According to HSEsol, Ga2Te5 in I4/m has a volume of 30.7 Å³ per atom. At the r2SCAN, for the best-conducting or the mean polarisation level, Ti₅Mo₃ in R3̄m (remark: above a zero of ε1 at 1.76 eV that is too damped to count) shows an energy of the lowest plasmon for the best-conducting or the mean polarisation of 10.03 eV. According to Boltzmann equation in r2SCAN+rVV10, Gd₂Ti₂O₅Te₂ in I4/mmm has a mean width of the phonons, as a share of their frequency, at 300 K by the Boltzmann equation in r2SCAN of 2.94 %. At the r²SCAN level, K2CdSnO4 in C2 shows an energy of formation of -1.60 eV per atom. At the r²SCAN level, BiAl₂S₄ in P4/nnc shows a lattice thermal conductivity in its best direction at 300 K by the Boltzmann equation in r2SCAN of 8.29 W/(m K). According to r²SCAN, rutile-type IrO₂ has a net moment of 0.00 μB per atom. At the HSE06 level, ordered CuAlSe₀.₅S₁.₅ in C2 shows a volume of 19.4 Å³ per atom. According to HSE06, Al₂TeS₂ in I4₁md has a calculated band gap of 3.56 eV. At the r²SCAN level, CsSb₂S₄ in P1̄ shows a calculated Kane energy of the transition across the least direct gap of 0.16 eV. According to r2SCAN, with independent particles, PbTe2 in R-3m has a film's extinction coefficient k at 365 nm of 2.17 and a film's refractive index n at 365 nm of 2.40. According to r²SCAN, Ti₂Ge in I4/mcm has an energy of formation of -0.61 eV per atom. According to HSE06, RbPrTe₄ in P4/nbm has a lattice thermal conductivity in its best direction at 300 K by the Boltzmann equation in HSE06 of 1.28 W/(m K). According to r2SCAN with independent particles and HSE06's gap, where absorption reaches 1 per μm, Ag₃BO₃ in R3̄c (gap: HSE06, wavelength: 589, thickness: 500) (remark: by direct transitions alone, 0.86 eV above the indirect gap) has a photon energy at which absorption reaches 1 per μm of 3.09 eV. According to r²SCAN, Ca₃Ni₂Zn₂P₄ in P3̄m1 has a shear modulus of 49 GPa and a Young's modulus of 124 GPa. According to HSE06, intrinsic part, bands filled at 300 K, TiAs in P6₃/mmc has a spin Hall conductivity in HSE06 of -394 ħ/e S/cm. In the lab, PbSnS2 (teallite, GeS type, Pnma) shows a density of 6.501 g/cm³ (298 K, X-ray diffraction). According to r2SCAN+rVV10, PbSnS₂ in Pmc2₁ has a density of 6.42 g/cm³, an energy above competing phases of -2 meV/atom and a cohesive energy of 3.78 eV/atom.